Computed values

When a Si vacancy near the interface of SiO2 on Si0.75Ge0.25(110) strained to Si (4.5 Å into the Si0.75Ge0.25 from interface 2, at a site bonded to 1 Ge + 3 Si) is calculated with TASK (remark: one site in one model; a broken-symmetry spin state; the same calculation in HSE06 missed its lab check), the (0/-1) charge transition level above the VBM of Si0.75Ge0.25 is 0.30 eV.